Calculated properties

Within transition-state theory on rev-vdW-DF2//r2SCAN+rVV10, the reaction [C2H3O2]* + HfI4 → I* + [C2H3O2]HfI3 at a full inhibitor layer of acetic acid (bound by AcOH + OH* → C2H3O2* + H2O; 3.4 per nm²), less one molecule per cell, on a-SiO2 (4.1 OH/nm²) (lateral cell area 1.45 nm², under 10 Pa of gas) (remark: not checked against measurements; one patch of a glass that a learned potential made; the slab has a lower form; with estimated vibrations) is found to have a log10 of the net turnover frequency in s⁻¹ at 150 °C, neglecting competing reactions of -7.2, a log10 of the net turnover frequency in s⁻¹ at 250 °C, neglecting competing reactions of -6.0 and a log10 of the net turnover frequency in s⁻¹ at 350 °C, neglecting competing reactions of -5.2.
The reaction Ru(chd)(CO)3 → RuC9H8O3(NH2)* (in which the surface's Si-N bond parts, with what it took from the surface in brackets; Ru(chd)(CO)3 = tricarbonyl(1,3-cyclohexadiene)ruthenium) at a full inhibitor layer of acetylacetone (enol) (bound by Hacac + NH2* → C5H7O2* + NH3; 3.4 per nm²) on a-Si3N4 slab terminated by NH2 (4.3 nm⁻²) and NH (4.3 nm⁻²) (lateral cell area 1.16 nm², under 10 Pa of gas) was studied in transition-state theory on r2SCAN+rVV10 (remark: not checked against measurements; from a constrained structure, not a true saddle; its edge-sharing tetrahedra may be unusually reactive; one patch of a glass that a learned potential made; the final products' energy is unknown; the slab has a lower form; with estimated vibrations), where its log10 of the net turnover frequency in s⁻¹ at 150 °C, neglecting competing reactions equals -49.9, its log10 of the net turnover frequency in s⁻¹ at 250 °C, neglecting competing reactions equals -40.9 and its log10 of the net turnover frequency in s⁻¹ at 350 °C, neglecting competing reactions equals -34.8.
The reaction Mo(CO)6 → Mo(CO)5* + CO at a full inhibitor layer of acetic acid (bound by AcOH + OH* → C2H3O2* + H2O; 5.4 per nm²) on amorphous Al2O3 with 7.2 OH per nm² (1.11 nm² cell, gas at 10 Pa) was studied in transition-state theory on ωB97M-V//r2SCAN+rVV10 (remark: not checked against measurements; a surface atom is drawn up, over an unknown barrier; an unconfirmed saddle; one patch of a glass that a learned potential made; the reference layer relaxed to a lower form; the slab has a lower form; with estimated vibrations), where its log10 of the net turnover frequency in s⁻¹ at 150 °C, neglecting competing reactions equals -23.8, its log10 of the net turnover frequency in s⁻¹ at 250 °C, neglecting competing reactions equals -19.2 and its log10 of the net turnover frequency in s⁻¹ at 350 °C, neglecting competing reactions equals -16.0.
Within transition-state theory on rev-vdW-DF2//r2SCAN+rVV10, the reaction C3H7O* → C3H6 + O* + H* at a full inhibitor layer of isopropanol (bound by iPrOH → C3H7O* + ½ H2; 3.8 per nm²) on clean (0001) surface of ruthenium (cell footprint 1.57 nm²) (remark: r2SCAN+rVV10 missed its lab check on layers' densities and losses; other bonds change too; the loss may only thin the layer; the product can fall back, so it assumes a further step that takes 1 s; the products may lie far above their lowest places; the saddle may be that of another motion; with estimated vibrations) is found to have a log10 of the net turnover frequency in s⁻¹ at 150 °C, neglecting competing reactions of 1.9, a log10 of the net turnover frequency in s⁻¹ at 250 °C, neglecting competing reactions of 2.0, a log10 of the net turnover frequency in s⁻¹ at 350 °C, neglecting competing reactions of 1.6 and a log10 of the net turnover frequency in s⁻¹ at 450 °C, neglecting competing reactions of 1.4.
The reaction O-H* + HfI4 → O-HfI3* + HI at a full inhibitor layer of trimethoxy(propyl)silane (bound by Si(nPr)(OMe)3 + H* → SiC5H13O2* + CH4O; 2.5 per nm²) on a-HfO2 (6.7 OH/nm²) (lateral cell area 1.19 nm², under 10 Pa of gas) was studied in transition-state theory on ωB97M-V//r2SCAN+rVV10 (remark: not checked against measurements; an unconfirmed saddle; one patch of a glass that a learned potential made; the separated products may be too high; with estimated vibrations), where its log10 of the net turnover frequency in s⁻¹ at 150 °C, neglecting competing reactions equals 2.6, its log10 of the net turnover frequency in s⁻¹ at 250 °C, neglecting competing reactions equals 1.7 and its log10 of the net turnover frequency in s⁻¹ at 350 °C, neglecting competing reactions equals 1.1.
The reaction HfCl4 → HfCl3* + Cl* at a full inhibitor layer of 2,2,6,6-tetramethyl-3,5-heptanedione (enol) (bound by Hthd → C11H19O2* + ½ H2; 1.3 per nm²), less one molecule per cell, on clean (110) surface of tungsten (lateral cell area 1.48 nm², under 10 Pa of gas) was studied in transition-state theory on rev-vdW-DF2//r2SCAN+rVV10 (remark: not checked against measurements; the product can fall back, so it assumes a further step that takes 1 s; with estimated vibrations), where its log10 of the net turnover frequency in s⁻¹ at 150 °C, neglecting competing reactions equals -1.4, its log10 of the net turnover frequency in s⁻¹ at 250 °C, neglecting competing reactions equals -1.1 and its log10 of the net turnover frequency in s⁻¹ at 350 °C, neglecting competing reactions equals -0.8.